Simulation summary

1. D8m V5Si3, (112) face: DFT-r2SCAN workfunction 3.97 eV
2. Hf2TaW3 (space group P63/mmc), (10-12) surface: DFT-r2SCAN workfunction 3.88 eV